[DFT-PBE] ordered Ge₀.₅Sn₀.₅O₂ [P2₁/c]: lattice constant a = 5.539 Å, lattice constant b = 4.692 Å, length of lattice vector c = 5.553 Å, ρ = 6.362 g/cm³, mean distance to the closest neighbouring atom = 1.935 Å, angle β between the conventional lattice vectors a and c = 112.5 degrees
[DFT-PBE] Hf9Mo4Co [P63/mmc]: lattice constant a = 8.678 Å, length of lattice vector c = 8.407 Å
[DFT-PBE] NaLaHf2S6 [Amm2]: lattice constant a = 9.933 Å, lattice constant b = 6.903 Å, length of lattice vector c = 7.211 Å, ρ = 4.777 g/cm³, mean distance to the closest neighbouring atom = 2.552 Å
[DFT-PBEsol] In₆AlAs₅Sb₂ [Cm], -1% [010] uniaxial strain: lattice constant a = 14.47 Å, lattice constant b = 4.307 Å, length of lattice vector c = 13.09 Å, ρ = 5.460 g/cm³, mean distance to the closest neighbouring atom = 2.614 Å, shortest Sb nearest-neighbour distance = 2.670 Å
[DFT-PBE] α-MnTe [P63/mmc], +1.6% biaxial strain in the (0001) plane: lattice constant a = 4.165 Å, length of lattice vector c = 6.356 Å, ρ = 6.348 g/cm³, mean distance to the closest neighbouring atom = 2.882 Å, shortest Te nearest-neighbour distance = 2.882 Å, longest Te–neighbour distance in the first coordination sphere = 2.882 Å; vs experiment: unstrained MnTe (α, NiAs type, P63/mmc): a = 4.143 Å (293 K), density 6.08 g/cm³ (293 K, X-ray unit cell volume)
[DFT-PBE] Ba₄AlSn₃ [Pmm2], (001)-plane biaxial strain: +2.4%: lattice constant a = 4.807 Å, lattice constant b = 5.416 Å, length of lattice vector c = 12.61 Å, ρ = 4.718 g/cm³, mean distance to the closest neighbouring atom = 3.332 Å, shortest Sn nearest-neighbour distance = 2.919 Å
[DFT-PBE] LuCr₂Co₂B [Cmm2]: lattice constant a = 4.994 Å, lattice constant b = 8.821 Å, length of lattice vector c = 6.773 Å
[DFT-PBEsol] La₃Mn₃Al₂C₂ [P4̄m2], under 12 GPa: lattice constant a = 4.313 Å, length of lattice vector c = 8.870 Å, ρ = 6.636 g/cm³, mean distance to the closest neighbouring atom = 2.246 Å, shortest Mn nearest-neighbour distance = 1.774 Å, longest Mn–neighbour distance in the first coordination sphere = 2.166 Å
[PBE+U] Cs₂VOF₅ [Cmcm]: lattice constant a = 9.207 Å, lattice constant b = 9.356 Å, length of lattice vector c = 9.042 Å
[PBE+U] CsCr₄O₈ [I4/m]: lattice constant a = 10.05 Å, length of lattice vector c = 3.063 Å
[DFT-PBEsol] ordered Sc₀.₇₅In₀.₂₅N [R3̄m]: lattice constant a = 3.203 Å, length of lattice vector c = 31.05 Å, ρ = 5.520 g/cm³, mean distance to the closest neighbouring atom = 2.243 Å
[DFT-PBEsol] YScIn₂N₄ [Cmmm]: lattice constant a = 6.577 Å, lattice constant b = 9.343 Å, length of lattice vector c = 3.288 Å, ρ = 6.895 g/cm³, mean distance to the closest neighbouring atom = 2.301 Å
[PBE+D3(BJ)] ordered InSe₀.₅S₀.₅ [Pm]: lattice constant a = 6.847 Å, lattice constant b = 3.961 Å, length of lattice vector c = 8.523 Å, ρ = 5.092 g/cm³, mean distance to the closest neighbouring atom = 2.569 Å, angle β between the conventional lattice vectors a and c = 106.0 degrees
[DFT-PBEsol] Ag₂In [R3̄m]: lattice constant a = 3.060 Å, length of lattice vector c = 20.79 Å, ρ = 9.768 g/cm³, mean distance to the closest neighbouring atom = 2.873 Å
[DFT-PBE] Sc₄MnRu₆Ge₆ [Im3̄m]: lattice constant a = 8.164 Å
[DFT (LDA)] berlinite-type BPO₄: lattice constant a = 4.437 Å, length of lattice vector c = 9.884 Å, ρ = 3.127 g/cm³, mean distance to the closest neighbouring atom = 1.466 Å; vs experiment: a = 4.47, c = 9.93 Å (low-quartz, prepared under high pressure), density 3.069 g/cm³ (quartz type, X-ray density)
[DFT-PBE] Nd₂VCrO₆ [P4/mmm], under 8 GPa: lattice constant a = 3.816 Å, length of lattice vector c = 7.626 Å, ρ = 7.290 g/cm³, mean distance to the closest neighbouring atom = 2.058 Å, shortest Nd nearest-neighbour distance = 2.667 Å, longest Nd–neighbour distance in the first coordination sphere = 2.728 Å
[PBE+D3(BJ)] ordered NbS₁.₅Se₀.₅ [P3m1], (0001)-plane biaxial strain: -1%: lattice constant a = 3.297 Å, length of lattice vector c = 12.11 Å, ρ = 5.256 g/cm³, mean distance to the closest neighbouring atom = 2.477 Å, shortest Nb nearest-neighbour distance = 2.442 Å, longest Nb–neighbour distance in the first coordination sphere = 2.590 Å
[DFT-PBE] rutile-type NiF₂: lattice constant a = 4.720 Å, length of lattice vector c = 3.095 Å, ρ = 4.656 g/cm³, mean distance to the closest neighbouring atom = 2.024 Å; vs experiment: a = 4.651, c = 3.084 Å (tetragonal), density 4.72 g/cm³ (pycnometry in benzene)
[DFT-PBEsol] WGeSi₂O₈ [C2/m], +0.5% [010] uniaxial strain: lattice constant a = 8.706 Å, lattice constant b = 5.846 Å, length of lattice vector c = 4.352 Å, ρ = 6.609 g/cm³, mean distance to the closest neighbouring atom = 1.826 Å, shortest W nearest-neighbour distance = 1.963 Å
[DFT-PBE] Tm₂Ni₃B₆ [Cmmm]: lattice constant a = 7.657 Å, lattice constant b = 8.598 Å, length of lattice vector c = 3.442 Å
[rev-vdW-DF2] β-SnSe [Cmcm], (010)-plane biaxial strain: +2%: lattice constant a = 4.347 Å, lattice constant b = 11.73 Å, length of lattice vector c = 4.364 Å, ρ = 5.902 g/cm³, mean distance to the closest neighbouring atom = 2.726 Å, shortest Se nearest-neighbour distance = 2.726 Å; vs experiment: unstrained SnSe (orthorhombic distorted rock salt, Pnma): density 6.18 g/cm³ (300 K)
[DFT-PBE] Cd2AsI [R-3m]: lattice constant a = 4.236 Å, length of lattice vector c = 21.55 Å, ρ = 6.346 g/cm³, mean distance to the closest neighbouring atom = 2.929 Å
[DFT-r2SCAN] MgZnAl₄O₈ [Cm], (001)-plane biaxial strain: +0.75%: lattice constant a = 17.05 Å, lattice constant b = 3.082 Å, length of lattice vector c = 5.248 Å, ρ = 3.945 g/cm³, mean distance to the closest neighbouring atom = 1.893 Å, shortest Al nearest-neighbour distance = 1.762 Å